First-principles data

crystal  space group  case  theory  remark  result
a-In-Ga-O (cation ratio In:Ga = 1:2)  -  Ga atom (neighbours O at 1.83, 1.98, 2.10 and 2.21 Å; H at 1.56 Å; nearest metal Ga at 2.95 Å; 1.56 Å from the defect) at an O vacancy holding two H (charge 0; as two H on metals; the missing O was bonded to 3 Ga; nearest metals Ga at 1.9 Å, Ga at 2.3 Å, Ga at 2.4 Å, Ga at 2.9 Å and Ga at 3.0 Å)  LAK ΔSCF on r2SCAN geometries  not checked against measurements; a learned potential made the glass  Ga 2p BE shift vs. mean Ga BE of the defect-free film -0.16 eV
SiO2-covered GaN(1-100)  -  Ga atom (bonded to 3 N at 1.96 to 1.97 Å and 1 Ga at 2.85 Å; 1.9 Å from the defect's centre; 3.7 Å into the GaN from the interface) at an N vacancy (charge 0; spin moment 1 μB; 4.4 Å into the GaN from the interface) in a stack  r2SCAN ΔSCF on HSE06 geometries  atoms' shifts narrowly missed their lab check; one small model of the interface; the mean of any spin-split line  Ga 2p BE shift vs. the same atom without the defect -0.24 eV
cubic GaP  -  complex formed by phosphorus-site nitrogen and a phosphorus monovacancy, charge -1, atom: Ga with 1 N at 2.08 Å, 2 P at 2.44 to 2.60 Å and 1 Ga at 2.84 Å, 2.1 Å from the defect  r2SCAN ΔSCF  such values missed their lab check, which had only other elements; one k-point can split like atoms by about 0.3 eV  Ga 2p BE shift vs. pristine crystal -0.46 eV; initial-state term of ΔEB(Ga 2p) (defective minus perfect crystal) -0.40 eV; final-state contribution to the Ga 2p core-level shift relative to the perfect crystal -0.06 eV
amorphous Ga2O3  -  Ga atom (with a share of the trapped electrons; neighbours O at 1.94, 1.96, 2.02 and 2.02 Å; nearest metal Ga at 2.42 Å; 3.49 Å from the defect) at an O vacancy holding one H (charge -1; as H on metal; the missing O was bonded to 3 Ga; nearest metals Ga at 1.9 Å, Ga at 2.0 Å, Ga at 2.2 Å, Ga at 3.0 Å and Ga at 3.2 Å)  LAK ΔSCF on r2SCAN geometries  not checked against measurements; a learned potential made the glass; metals trap two of the electrons; without the cell's charged background, about 0.2 eV higher per unit of positive charge  Ga 2p BE shift vs. mean Ga BE of the defect-free film -1.19 eV
4H-SiC  -  complex formed by a carbon-on-silicon antisite defect and silicon-site gallium, 4H polytype, charge -1, on the Si site with 4 C at 1.89 to 1.90 Å and the Si site with 4 C at 1.88 to 1.89 Å, atom: Ga with 4 C at 1.98 to 2.03 Å, part of the defect  r2SCAN ΔSCF  such values missed their lab check, which had only other elements  Ga 2p binding energy minus that of gallium substituting for silicon in charge state -1 -0.03 eV; initial-state contribution to the Ga 2p core-level shift relative to substitutional Ga on the Si site in charge state -1 -0.02 eV; final-state relaxation contribution to the Ga 2p BE shift (reference: Ga on the Si sublattice at charge -1) -0.01 eV
a-In-Ga-O (cation ratio In:Ga = 1:5)  -  Ga atom (neighbours O at 1.83, 1.90, 2.12 and 2.23 Å; H at 1.58 Å; nearest metal Ga at 2.86 Å; 1.58 Å from the defect) at an O vacancy holding one H (charge +1; as H on metal; the missing O was bonded to 3 Ga; nearest metals Ga at 2.0 Å, Ga at 2.1 Å, Ga at 2.2 Å, In at 3.5 Å and In at 3.7 Å)  LAK ΔSCF on r2SCAN geometries  not checked against measurements; a learned potential made the glass; without the cell's charged background, about 0.2 eV higher per unit of positive charge  Ga 2p BE shift vs. mean Ga BE of the defect-free film 0.17 eV
amorphous Ga-Zn oxide (Ga:Zn = 1:1)  -  Ga atom (neighbours O at 1.83, 1.86, 1.86 and 1.87 Å; nearest metal Ga at 2.91 Å; 2.4 Å from the defect) at interstitial H (charge +1; as a hydroxyl; nearest metals Ga at 2.4 Å, Zn at 2.4 Å, Ga at 2.7 Å, Ga at 2.7 Å and Zn at 2.9 Å)  LAK ΔSCF on r2SCAN geometries  not checked against measurements; a learned potential made the glass; includes a lasting rearrangement of the glass; without the cell's charged background, about 0.2 eV higher per unit of positive charge  Ga 2p BE shift vs. mean Ga BE of the defect-free film 0.53 eV
underdense amorphous InGaZnO4 of density 5.24 g/cm³  -  Ga atom (neighbours O at 1.82, 1.83 and 1.85 Å; H at 1.59 Å; nearest metal Zn at 2.86 Å; 1.59 Å from the defect) at an O vacancy with one H 2.5 Å away (charge -1; as H on metal; the missing O was bonded to 1 In and 2 Zn; the metals nearest to the vacant site are Zn at 1.2 Å, In at 1.9 Å, Zn at 2.8 Å, Ga at 3.1 Å and Ga at 3.4 Å)  r2SCAN ΔSCF  not checked against measurements; a learned potential made the glass; metals trap two of the electrons, and in HSE06 such forms are almost never as stable as charge +1; without the cell's charged background, about 0.2 eV higher per unit of positive charge  Ga 2p BE shift vs. mean Ga BE of the defect-free film -0.25 eV
Al2O3-covered GaN(0001)  -  Ga atom (bonded to 3 N at 1.91 to 1.93 Å and 1 O at 1.99 Å; 3.9 Å from the defect's centre; 0.9 Å into the GaN from the interface at the Ga face (0001) of GaN) at an O vacancy with added H (charge +3; 2.7 Å into the amorphous Al2O3 from the interface at the Ga face (0001) of GaN) in a stack  HSE06 ΔSCF  atoms' shifts narrowly missed their lab check; one small model of the interface; the glass has partly ordered; includes a wider rearrangement of the stack; atoms move off their sites; the passivant doesn't stay bonded at the defect  Ga 2p BE shift vs. the same atom without the defect 1.21 eV
amorphous oxide with a metal composition of In:Ga:Zn = 1:1:2  -  Ga atom (neighbours O at 1.82, 1.83, 1.84 and 1.98 Å; nearest metal Ga at 2.78 Å; 1.79 Å from the defect) at an O vacancy (charge +2; the missing O was bonded to 1 In and 2 Ga; nearest metals Ga at 1.8 Å, In at 2.4 Å, Ga at 2.7 Å, Ga at 3.2 Å and In at 3.6 Å)  HSE06 ΔSCF on r2SCAN geometries  not checked against measurements; a learned potential made the glass; without the cell's charged background, about 0.2 eV higher per unit of positive charge  Ga 2p BE shift vs. mean Ga BE of the defect-free film 0.69 eV
monoclinic ZrO2  P21/c, no. 14  complex formed by zirconium-site gallium and the fluorine interstitial, charge -2, on the O site with 3 Zr at 2.05 to 2.16 Å, atom: Ga with 5 O at 1.91 to 2.30 Å, part of the defect  r2SCAN ΔSCF  such values missed their lab check, which had only other elements  Ga 2p binding energy minus that of gallium substituting for zirconium in charge state -1 0.03 eV; initial-state contribution to the Ga 2p core-level shift relative to substitutional Ga on the Zr site in charge state -1 0.04 eV; final-state relaxation contribution to the Ga 2p BE shift (reference: Ga on the Zr sublattice at charge -1) -0.01 eV
amorphous In-Ga-Zn oxide (In:Ga:Zn = 2:3:1)  -  metal with a share of the trapped electrons at an O vacancy (charge 0)  HSE06 ΔSCF on r2SCAN geometries  not checked against measurements; a learned potential made the glass; some sites include a lasting rearrangement of the glass  average Ga 2p chemical shift at 32 gallium sites from the mean gallium binding energy in the defect-free film -0.38 eV; Ga 2p binding energy minus its mean value in the defect-free film (minimum over 32 Ga sites) -1.08 eV; Ga 2p core-level binding energy shift relative to the Ga average in the defect-free film (maximum over 32 sites where the atom is Ga) 0.09 eV; 1σ spread of the Ga 2p core-level binding-energy shift over 32 sites where that atom is Ga 0.30 eV; average Ga 2p chemical shift for gallium bonded to 3 O (29 sites, relative to the mean gallium binding energy in the defect-free film) -0.37 eV; average Ga 2p chemical shift for gallium bonded to 4 O (3 sites, relative to the mean gallium binding energy in the defect-free film) -0.49 eV
a-Ga-Zn-O (cation ratio Ga:Zn = 1:5)  -  Ga atom (with a share of the trapped electrons; neighbours O at 1.91, 1.97 and 1.97 Å; nearest metal Zn at 2.44 Å; 1.59 Å from the defect) at an O vacancy (charge 0; the missing O was bonded to 1 Ga and 3 Zn; nearest metals Ga at 1.6 Å, Zn at 1.7 Å, Zn at 2.6 Å, Zn at 2.8 Å and Ga at 3.2 Å)  HSE06 ΔSCF on r2SCAN geometries  not checked against measurements; a learned potential made the glass  Ga 2p BE shift vs. mean Ga BE of the defect-free film -0.40 eV
a-Ga-Zn-O (cation ratio Ga:Zn = 5:1)  -  Ga atom (with a share of the trapped electrons; neighbours O at 1.86, 1.94 and 1.94 Å; nearest metal Ga at 2.54 Å; 4.01 Å from the defect) at interstitial H (charge -1; as a hydroxyl; nearest metals Ga at 2.3 Å, Ga at 2.3 Å, Zn at 3.0 Å, Ga at 3.0 Å and Ga at 3.1 Å)  HSE06 ΔSCF on r2SCAN geometries  not checked against measurements; a learned potential made the glass; the structure isn't a minimum in HSE06; metals trap two of the electrons; without the cell's charged background, about 0.2 eV higher per unit of positive charge  Ga 2p BE shift vs. mean Ga BE of the defect-free film -0.30 eV
a-In-Ga-O (cation ratio In:Ga = 2:1)  -  Ga atom (neighbours O at 1.83, 1.85 and 1.90 Å; H at 1.58 Å; nearest metal Ga at 3.01 Å; 1.58 Å from the defect) at an O vacancy holding two H (charge 0; as two H on metals; the missing O was bonded to 2 In and 2 Ga; nearest metals Ga at 2.0 Å, Ga at 2.0 Å, In at 2.6 Å, In at 2.6 Å and Ga at 3.5 Å)  r2SCAN ΔSCF  not checked against measurements; a learned potential made the glass  Ga 2p BE shift vs. mean Ga BE of the defect-free film 0.25 eV
amorphous oxide with a metal composition of In:Ga:Zn = 3:2:1  -  Ga atom (neighbours O at 1.81, 1.82, 1.84 and 1.91 Å; nearest metal In at 2.98 Å), pristine, quenched model 8  HSE06 ΔSCF on r2SCAN geometries  not checked against measurements; a learned potential made the glass  Ga 2p BE shift vs. mean Ga BE of the defect-free film 0.00 eV
amorphous In-Ga-Zn oxide (In:Ga:Zn = 4:2:3)  -  Ga atom (with a share of the trapped electrons; neighbours O at 1.90, 1.94 and 1.99 Å; nearest metal Zn at 2.68 Å; 1.66 Å from the defect) at an O vacancy holding one H (charge -1; as H on metal; the missing O was bonded to 1 In, 1 Ga and 2 Zn; nearest metals Zn at 1.6 Å, Ga at 1.7 Å, Zn at 2.0 Å, In at 2.6 Å and Zn at 3.2 Å)  LAK ΔSCF on r2SCAN geometries  not checked against measurements; a learned potential made the glass; it may ionize in a larger cell; metals trap two of the electrons, and in HSE06 such forms are almost never as stable as charge +1; without the cell's charged background, about 0.2 eV higher per unit of positive charge  Ga 2p BE shift vs. mean Ga BE of the defect-free film -0.53 eV
amorphous oxide with a metal composition of In:Ga:Zn = 3:1:1  -  Ga atom (neighbours O at 1.82, 1.84, 1.84 and 1.88 Å; nearest metal Ga at 3.08 Å), pristine, quenched model 6  HSE06 ΔSCF on r2SCAN geometries  not checked against measurements; a learned potential made the glass  Ga 2p BE shift vs. mean Ga BE of the defect-free film -0.25 eV
amorphous In-Ga-Zn oxide (In:Ga:Zn = 1:4:1)  -  Ga atom (with a share of the trapped electrons; neighbours O at 1.88, 1.95 and 1.95 Å; nearest metal In at 3.01 Å; 1.35 Å from the defect) at an O vacancy (charge 0; the missing O was bonded to 1 In and 2 Ga; nearest metals Ga at 1.3 Å, In at 1.9 Å, Ga at 2.0 Å, Zn at 3.3 Å and Ga at 3.4 Å)  LAK ΔSCF on r2SCAN geometries  not checked against measurements; a learned potential made the glass  Ga 2p BE shift vs. mean Ga BE of the defect-free film -0.44 eV
a-Ga-Zn-O (cation ratio Ga:Zn = 2:1)  -  Ga atom (with a share of the trapped electrons; neighbours O at 1.88, 1.91 and 2.04 Å; nearest metal Zn at 2.37 Å; 5.64 Å from the defect) at interstitial H (charge -1; as a hydroxyl; nearest metals Ga at 2.4 Å, Ga at 2.4 Å, Ga at 2.6 Å, Ga at 2.9 Å and Ga at 3.0 Å)  HSE06 ΔSCF on r2SCAN geometries  not checked against measurements; a learned potential made the glass; metals trap two of the electrons; includes a lasting rearrangement of the glass; without the cell's charged background, about 0.2 eV higher per unit of positive charge  Ga 2p BE shift vs. mean Ga BE of the defect-free film -0.71 eV
low quartz (SiO2)  -  complex formed by silicon-site gallium and silicon-site magnesium, charge -1, atom: Ga with 4 O at 1.77 to 1.97 Å, part of the defect  r2SCAN ΔSCF  such values missed their lab check, which had only other elements  Ga 2p binding energy minus that of gallium substituting for silicon in charge state -1 0.89 eV; initial-state contribution to the Ga 2p core-level shift relative to substitutional Ga on the Si site in charge state -1 1.01 eV; final-state relaxation contribution to the Ga 2p BE shift (reference: Ga on the Si sublattice at charge -1) -0.12 eV
pseudomorphic Al0.25Ga0.75N/GaN(0001)  -  Ga atom (bonded to 3 N at 1.94 Å; 2.0 Å from the defect's centre; 3.5 Å into the Al0.25Ga0.75N from the interface at the N face (000-1) of GaN) at an N vacancy (charge +1; 4.1 Å into the Al0.25Ga0.75N from the interface at the N face (000-1) of GaN) in a stack  HSE06 ΔSCF  atoms' shifts narrowly missed their lab check; one small model of the interface; the alloy is an ordered stand-in  Ga 2p BE shift vs. the same atom without the defect 0.57 eV
wurtzite GaN  P63mc  Li on Ga's site next to a vacancy of N, charge -1, atom: Ga with 3 N at 1.96 to 1.97 Å, 1.9 Å from the defect  HSE06 ΔSCF on r2SCAN geometries  such values missed their lab check, which had only other elements  Ga 2p BE shift vs. pristine crystal -0.10 eV
amorphous In-Ga-Zn oxide (In:Ga:Zn = 10:1:1)  -  Ga atom (with a share of the trapped electrons; neighbours O at 1.85, 1.87 and 1.96 Å; nearest metal In at 2.70 Å; 1.87 Å from the defect) at an O vacancy holding one H (charge -1; as H on metal; the missing O was bonded to 3 In and 1 Ga; nearest metals In at 1.8 Å, Ga at 1.9 Å, In at 2.4 Å, In at 2.8 Å and In at 3.4 Å)  r2SCAN ΔSCF  not checked against measurements; a learned potential made the glass; it may ionize in a larger cell; metals trap two of the electrons, and in HSE06 such forms are almost never as stable as charge +1; without the cell's charged background, about 0.2 eV higher per unit of positive charge  Ga 2p BE shift vs. mean Ga BE of the defect-free film -0.55 eV